Q: What does DFT-PBEsol give for the band of the bend of OH bonded to Hf and Si (mixed with the Si-O stretch of OH bonded to Si; bend of OH bonded to Si; 2 modes per cell) at the reacting site before the step Hf-O-H* + Hf(NMe2)4 → Hf-O-Hf(NMe2)3* + HNMe2 (earlier: HfCl4 binds at O-H and loses Cl as HCl, then H2O replaces the grafted group's Cl with OH, releasing HCl (three times)) on alpha-cristobalite SiO2 (101) surface carrying 4.9 × 10¹⁴ single silanols/cm² (cell area 1.6 nm²) (remark: not checked against measurements)?
A: The infrared band strength per cell for out-of-plane polarisation is 210 km/mol.